DFT results

BaAgIn4 in Cmcm was studied in r²SCAN, where its shear elastic modulus equals 22 GPa and its Young's modulus of elasticity equals 56 GPa.
AgMgGaSe3 in I-42d was studied in r²SCAN+rVV10, where its shear elastic modulus equals 17 GPa and its Young's modulus of elasticity equals 47 GPa.